Simulation summary

DFT-r2SCAN predicts that Mn (elemental manganese) [No. 139] has a Mn 3d partial density of states at the Fermi level per eV per Mn atom of 0.51.
DFT-r2SCAN gives Ti4Nb3Al [P4/mmm] a Ti 3d partial density of states at the Fermi level per eV per Ti atom of 0.93, a Nb 4d partial density of states at the Fermi level per eV per Nb atom of 0.97 and an Al 3p partial density of states at the Fermi level per eV per Al atom of 0.27.
DFT-r2SCAN predicts that Sc3BC3 [Cmcm] has a Sc 3d partial density of states at the Fermi level per eV per Sc atom of 0.24, a B 2p partial density of states at the Fermi level per eV per B atom of 0.093 and a C 2p partial density of states at the Fermi level per eV per C atom of 0.10.
DFT-r2SCAN gives Sr3Cu4Ga4 [No. 217] a Sr 4d partial density of states at the Fermi level per eV per Sr atom of 0.66, a Cu 3d partial density of states at the Fermi level per eV per Cu atom of 0.18, a Ga 4s partial density of states at the Fermi level per eV per Ga atom of 0.027 and a Ga 4p partial density of states at the Fermi level per eV per Ga atom of 0.74.